Simulation summary

La2Mo3O12 in C2/c | r2SCANh | net magnetic moment μ 0.00 μB/atom
Ni20Ga3B6 in Fm-3m, (311) surface, no spin | r2SCAN | E_surf 2.50 J m-2
RbNa2As in Pmmn | r2SCAN+rVV10 | bulk modulus B 16 GPa
Ag2MgP2S6 in C2/c | r2SCAN+rVV10 | V/N 20.8 Å^3/atom
(010) MnAl2B surface in Cmcm | r2SCAN | E_surf 1.10 J m-2
ordered Ga0.25Al0.75 in P63/mmc | r2SCAN | density 3.83 g/cc | energy relative to competing phases 92 meV/atom | crystal binding energy relative to isolated atoms 3.31 eV/atom | total density of states (TDOS) at E_F 0.40 per eV per atom
(0001) NiPtSi3 surface in P-3m1 | r2SCAN (remark: on (0001), next to Si) | DFT-r2SCAN energy of side-by-side H2S dissociation products -1.87 eV
Ru8PdPt in R3m | r2SCAN | density 13.35 g/cc | energy relative to competing phases 17 meV/atom | crystal binding energy relative to isolated atoms 6.01 eV/atom | total density of states (TDOS) at E_F 0.95 per eV per atom